First-principles data

Au₂CrInO₄ (space group C2/m)
functional: DFT-r2SCAN
remark: not the ground state
formation enthalpy: -1.3 eV atom⁻¹

TaNS (space group C2/m)
functional: r2SCAN+D3(BJ)-ATM
formation enthalpy: -1.0 eV atom⁻¹

orthorhombic CaCl2 (space group Pnnm)
functional: DFT (LDA)
formation enthalpy: -2.6 eV atom⁻¹
expt.: formation enthalpy = -795.8 kJ/mol

HgPdTi₄ (space group P4/mmm)
functional: DFT-PBEsol
formation enthalpy: -0.3 eV atom⁻¹

Pd2InAl (space group P63/mmc)
functional: TPSS
formation enthalpy: -0.6 eV atom⁻¹

TaMoZn4 (space group F-43m)
functional: DFT-PBEsol
formation enthalpy: -0.1 eV atom⁻¹

F₆TiZn (space group Fm3̄m)
functional: PET-MAD-S 1.6 (machine-learned potential)
formation enthalpy: -3.3 eV atom⁻¹

Au₂Bi₂CsKRb₂ (space group Pm)
functional: AM05
remark: doubtful: it includes the strain energy of another functional's geometry
formation enthalpy: -0.4 eV atom⁻¹

K3RbI4 (space group Cmmm)
functional: DFT-r2SCAN
formation enthalpy: -1.8 eV atom⁻¹

Pb₄Se₃Te (space group Cmmm)
functional: DFT (LDA)
formation enthalpy: -0.5 eV atom⁻¹

Al₃AsBP₃ (space group Pmm2)
functional: MACE-MPA-0 (machine-learned potential)
formation enthalpy: -0.4 eV atom⁻¹

HfTi2GeO8 (space group Cmmm)
functional: WC
remark: doubtful: it includes the strain energy of another functional's geometry
formation enthalpy: -2.9 eV atom⁻¹